Calculated properties

Crystal	Space group	Case	Theory	Remark	Result
Te on S's site beside a vacancy of S in the same plane in free-standing monolayer 2H-MoS2	-	-	r2SCAN+rVV10 with spin–orbit coupling	such values missed their lab check	transition level above valence band (0/-1) 1.50 eV; transition level below conduction band (0/-1) 0.23 eV; transition level relative to the vacuum level (0/-1) -4.62 eV
InAl3P4	P-43m	Si on P's site, an ordered alloy	r2SCAN with HSE06 band edges	the host's gap may be too narrow; this method missed its lab check	transition level above valence band (+1/0) 0.22 eV; transition level below conduction band (+1/0) 2.18 eV; transition level above valence band (0/-1) 0.77 eV; transition level below conduction band (0/-1) 1.63 eV
zinc-blende SiGe	-	tungsten dopant on a silicon site, chemically ordered alloy, most stable configuration at every charge state	DD-r2SCAN	the same atoms are lower as another defect; the spin is unsure; not checked against measurements	transition level above valence band (0/-1) 1.03 eV; pressure coefficient of the transition level's height above the valence band (0/-1) -5 meV/GPa; pressure coefficient of the transition level's depth below the conduction band (0/-1) -12 meV/GPa
hexagonal La2O3	-	iron dopant on a lanthanum site, spin-polarized, total moment 6 μB at charge state +3 and 7 μB at charge state +2, not the lowest-energy structure but a metastable one at charge state +3	r²SCAN	the same atoms are lower as another defect; may be a broken-symmetry spin state; the spin is unsure; the host itself traps this carrier about as well; this method missed its lab check	transition level above valence band (+3/+2) 0.31 eV; transition level below conduction band (+3/+2) 3.92 eV
substitutional P on the O site in freestanding BiOCl monolayer	-	-	HSE06	such values missed their lab check	transition level above valence band (+2/+1) 2.10 eV; transition level below conduction band (+2/+1) 1.67 eV; transition level relative to the vacuum level (+2/+1) -6.08 eV; transition level above valence band (-1/-2) 4.02 eV; transition level below conduction band (-1/-2) -0.25 eV; transition level relative to the vacuum level (-1/-2) -4.16 eV
amorphous GeS2 with one added W atom	-	energetically preferred site of each cell, arithmetic mean over cells	HSE06 on r2SCAN geometries	not checked against measurements; a learned potential made the glass; charge or spin leaves the guest in some cells; the guest binds to a flaw of the glass in some cells; an electronic state is unsure	transition level above valence band (+2/+1) 0.32 eV
Si-I	-	silicon–zinc defect pair (Si_i–Zn_Si), total magnetization (μB): 0 for q = +2, 1 for q = +1	HISS	it has rearranged away from the named sites; this method missed its lab check	transition level above valence band (+2/+1) 0.53 eV; transition level below conduction band (+2/+1) 0.89 eV
Aurivillius-phase SrBi2Ta2O9	Cmc21, orthorhombic	platinum in an interstitial position	r2SCAN with HSE06 band edges	a lower state may be missing; spin-orbit coupling matters here, and is left out; less sure for a partly filled d or f shell; an unsure finite-size correction; the carriers may be the host's own; a charge may not be stable; the host's gap is unsure	transition level above valence band (+5/+4) 0.67 eV; transition level below conduction band (+5/+4) 3.09 eV
β-Ga2O3	C2/m	P on O's site, on the O site with 3 Ga neighbours at a mean 1.91 Å, net spin 0 μB at charge +3 and 1 μB at charge +2, in a metastable form at charge +3	HISS	it has rearranged away from the named sites; one charge is never the lowest (negative U); this method missed its lab check	transition level above valence band (+3/+2) 3.50 eV; transition level below conduction band (+3/+2) 1.89 eV
zinc-blende GaAs	F-43m	Ga on As's site next to Te on As's site, in its lowest form at each charge	r²SCAN	the spin is unsure	transition level above valence band (+1/0) 0.01 eV; pressure coefficient of the transition level's height above the valence band (+1/0) -11 meV/GPa; pressure coefficient of the transition level's depth below the conduction band (+1/0) 122 meV/GPa
cubic InP	F-43m, cubic	indium-on-phosphorus antisite defect, total magnetization (μB): 1 for q = -1, 0 for q = -2	DD-r2SCAN	-	transition level above valence band (-1/-2) 1.32 eV; transition level below conduction band (-1/-2) 0.16 eV
α-AlF3	R-3c, rhombohedral	selenium dopant on a fluorine site	r2SCAN with HSE06 band edges	an unsure finite-size correction; the carriers may be the host's own; a charge may not be stable; the host's gap may be too narrow; this method missed its lab check	transition level above valence band (+5/+4) 0.41 eV; transition level below conduction band (+5/+4) 10.11 eV; transition level above valence band (+4/+3) 1.13 eV; transition level below conduction band (+4/+3) 9.38 eV
wurtzite ZnO	P63mc	Ag on Zn's site next to a vacancy of O, in its lowest form at each charge	HSEsol	not checked against measurements	transition level above valence band (+2/+1) 0.23 eV; pressure coefficient of the transition level's height above the valence band (+2/+1) -32 meV/GPa; pressure coefficient of the transition level's depth below the conduction band (+2/+1) 47 meV/GPa
cubic MgZn7Se8	F-43m, cubic	carbon in an interstitial position, atomically ordered alloy	DD-RSH-CAM	a lower state may be missing; this method missed its lab check	transition level above valence band (+3/+2) 0.52 eV; transition level below conduction band (+3/+2) 2.68 eV; transition level above valence band (+2/+1) 0.88 eV; transition level below conduction band (+2/+1) 2.32 eV; transition level above valence band (+1/0) 1.34 eV; transition level below conduction band (+1/0) 1.86 eV
1T-HfS2	P-3m1	Er on Hf's site	DD-RSH-CAM + a hydrogenic model with r2SCAN's band mass	this method missed its lab check; 4f levels left out	transition level above valence band (0/-1) 0.03 eV; transition level below conduction band (0/-1) 2.04 eV
wurtzite BeO	-	iridium dopant on a beryllium site	r2SCAN with HSE06 band edges	spin-orbit coupling matters here, and is left out; less sure for a partly filled d or f shell; an unsure finite-size correction; the host's gap may be too narrow	transition level above valence band (-3/-5) 8.49 eV; transition level below conduction band (-3/-5) 1.08 eV